Computed values

According to HSE06 hybrid DFT, a Ru interstitial (Ru_i) in HfO2 [Pca21, No. 29] (remark: a lower state may be missing; less sure for a partly filled d or f shell; an unsure finite-size correction; the carriers may be the host's own; a charge may not be stable; the host's gap may be too narrow; this method missed its lab check) has a charge-state transition level (5+/4+) referenced to the VBM of 0.41 eV and a charge-state transition level (5+/4+) under the CBM of 5.66 eV.